At the DFT-r2SCAN level, FrGa(SeO4)2 (C2/m) shows a mean Bader charge (Fr) of 0.94 e, a mean Bader charge (Ga) of 2.12 e, a mean Bader charge (Se) of 3.01 e and a mean Bader charge (O) of -1.13 e.

At the r2SCAN+U level, trigonal LiMnScCl$_6$ (lithium manganese scandium chloride) (P-31c) shows a largest spin moment within a sphere of 4.53 μB, a mean spin splitting in the top 1 eV of filled states of 0.013 eV, a mean spin splitting in the bottom 1 eV of empty states of 0.009 eV and a best other order less best altermagnet of 0.3 meV per magnetic atom.

At the DFT-r2SCAN level, monoclinic Ca$_2$HfZrAs$_4$ (calcium hafnium zirconium arsenide) (P2/m) shows a resistivity times mean free path along worst axis of 93.6 ×10⁻¹⁶ Ω m².

According to DFT-r2SCAN, hexagonal Mg-Pd-Al-Sn compound Mg$_3$PdAl$_3$Sn$_2$ (P-62m) has an interband ε2 (0.5 eV) of 16, an interband ε2 (0.75 eV) of 13, an interband ε2 (1 eV) of 15, an interband ε2 (1.25 eV) of 35, an interband ε2 (1.5 eV) of 33 and an interband ε2 (2 eV) of 35.

At the DFT-r2SCAN level, tetragonal BaSrRu$_2$Ge$_2$ (barium strontium ruthenium germanide) (P4mm) shows a permittivity at 633 nm (ε1) of 3.7 and a permittivity at 633 nm (ε2) of 13.

At the DFT-r2SCAN level, Ta3InC (Cmcm) shows a states at the Fermi level per eV per atom of its element (Ta 5d) of 0.55, a states at the Fermi level per eV per atom of its element (In 5s) of 0.012, a states at the Fermi level per eV per atom of its element (In 5p) of 0.10 and a states at the Fermi level per eV per atom of its element (C 2p) of 0.047.

At the DFT-r2SCAN level, monoclinic Fe-Co-Ga compound FeCo$_6$Ga$_3$ (P2$_1$/m) shows a mean Bader charge (Fe) of 0.34 e, a mean Bader charge (Co) of -0.18 e and a mean Bader charge (Ga) of 0.25 e.

According to r2SCAN+U, K2U(BO3)2 (R-3m) has an electron mass (in the ab plane) of 2.1 m_e and an electron mass (along c) of 3.4 m_e.

According to DFT-r2SCAN, orthorhombic Rh-In-Ga compound Rh$_6$In$_5$Ga (Cmmm) has a mean Bader charge (Rh) of -0.68 e, a mean Bader charge (In) of 0.70 e and a mean Bader charge (Ga) of 0.57 e.

At the DFT-r2SCAN level, MgHf2ZrN4 (Imma) shows a resistivity times mean free path along worst axis of 14.0 ×10⁻¹⁶ Ω m².

At the DFT-r2SCAN level, B27 TiSi shows a plasma frequency of 2.45 eV, a rms Fermi velocity of 3.80 ×10⁵ m/s, a resistivity times mean free path of 32.0 ×10⁻¹⁶ Ω m², a lowest plasma frequency of 2.43 eV, a highest plasma frequency of 2.48 eV and a resistivity times mean free path along best axis of 30.4 ×10⁻¹⁶ Ω m².

According to DFT-r2SCAN, CaCu9Ge4 (I4/mcm) has a quadrupole coupling size (Ge) of 29.3 MHz and a highest NQR line (Ge) of 4.55 MHz.

According to DFT-r2SCAN, rhombohedral Na$_6$AlF$_{12}$ (sodium aluminum fluoride) (R-3) has a mean electron mass of 3.80 electron masses.

According to DFT-HSE06, cubic Ba$_2$NiTeO$_6$ (Fm-3m) has a calculated least direct gap of 3.35 eV and a calculated band gap with spin-orbit coupling of 3.35 eV.

According to r2SCAN+rVV10, hexagonal Ba$_2$Au$_2$BiSb (barium gold bismuth antimonide) (P-6m2) has a states at Fermi level with spin-orbit coupling of 0.05 per eV per atom.

At the r2SCAN+rVV10 level, Ca4Bi2O (I4/mmm) shows an electron density of states mass of 0.32 m_e, an effective density of conduction states at 300 K of 4.6e+18 per cm³, a distance to the next conduction band of 0.38 eV, a hole mass of 0.37 m_e, a hole density of states mass of 0.69 m_e and an effective density of valence states at 300 K of 1.4e+19 per cm³.